wurtzite zinc(II) selenide (P63mc) / PBEsol (remark: doubtful: two programs disagree under PBEsol) / lattice contribution to the c-axis thermal conductivity at 300 K: 17.71 W/m-K [experimental value: ZnSe (F-43m): thermal conductivity 18 W/(m K) (300 K, CVD material)]
monoclinic InSe (C2/m) / r2SCAN+D3(BJ) (remark: doubtful: two programs disagree under rev-vdW-DF2) / cell length c: 4.760 angstrom
AgO2Sr (P4/mmm) / r2SCAN+D3(BJ)-ATM / density of states N(E) averaged over approximately EF ± 0.2 eV: 0.152 states/eV per atom / avg. Fermi velocity vF: 8.442 10⁵ m/s / ħω_p (directional average): 4.554 eV / ωp (basal plane): 5.555 eV / c-axis Drude plasma frequency: 0.713 eV / (ρλ)_avg over directions: 21.34 10⁻¹⁶ Ω m²
Tl2Pb2S3 (C2/m) / r2SCAN+rVV10+SOC / enthalpy of formation: -0.5 eV per atom